r2SCAN+rVV10 predicts that the rubidium telluride Rb$_{2}$Te$_{2}$ in No. 189 has a bulk modulus B of 14 GPa.

r2SCAN+rVV10 predicts that the rubidium uranium iodide RbUI$_{6}$ in No. 148 has a bulk modulus B of 12 GPa.

r2SCAN meta-GGA gives the calcium ruthenium boride CaRu$_{2}$B$_{2}$ in No. 139 a bulk modulus B of 106 GPa.

r2SCAN+rVV10 predicts that Th$_{2}$AsTe$_{2}$ in No. 164 has a bulk modulus B of 34 GPa.

r2SCAN meta-GGA gives intermetallic ScTi$_{2}$Ir$_{2}$ in No. 139 a bulk modulus B of 161 GPa.

r2SCAN meta-GGA gives intermetallic HfNbNi$_{6}$ in No. 187 a bulk modulus B of 216 GPa.

r2SCAN+rVV10 gives Ba$_{2}$Sb$_{2}$O$_{7}$ in No. 74 a bulk modulus B of 144 GPa.

r2SCAN meta-GGA gives intermetallic CoPt$_{7}$ in No. 225 a bulk modulus B of 257 GPa.

r2SCAN meta-GGA gives intermetallic Tm$_{3}$Mg$_{2}$Al in No. 123 a bulk modulus B of 54 GPa.

GGA-PBEsol gives the aluminum zirconium nitride AlZr$_{3}$N$_{2}$ in No. 194 a bulk modulus B of 177 GPa.

r2SCAN+rVV10 gives the lithium indium aluminum sulfide Li$_{2}$InAlS$_{4}$ in No. 82 a bulk modulus B of 47 GPa.

r2SCAN+rVV10 gives the magnesium cadmium tin antimonide MgCdSn$_{2}$Sb$_{4}$ in No. 82 a bulk modulus B of 44 GPa.

r2SCAN+rVV10 gives CuGePS in No. 160 a bulk modulus B of 90 GPa.

r2SCAN meta-GGA predicts that CdHf(BO3)2 in R-3 has a bulk modulus B of 148 GPa.

r2SCAN meta-GGA gives the iron palladium phosphide Fe$_{31}$Pd$_{32}$P in No. 139 a bulk modulus B of 176 GPa.

r2SCAN meta-GGA gives intermetallic Ta$_{4}$CoBe in No. 97 a bulk modulus B of 216 GPa.